Fe4Pd5 (I4/mmm), (110)-oriented surface, thickness t = 11.3 Å by DFT (r2SCAN) -> calculated bandgap energy 0.0 eV
Ca4MgAu (F-43m), Cu replacing Mg (Cu_Mg), 1-in-4 replacement by DFT (r2SCAN) -> mean density of states in a window of roughly ±0.4 eV centred on EF 0.850 states/eV per atom
Sc6AlGaO (F-43m) by SevenNet-0 (machine-learned potential) -> volume per atom 19 A^3/atom
Cs2Cd2AsBi (P4mm), Ga replacing Cd (Ga_Cd), 1-in-8 replacement by vdW-DF-cx -> mean density of states in a window of roughly ±0.4 eV centred on EF 0.125 states/eV per atom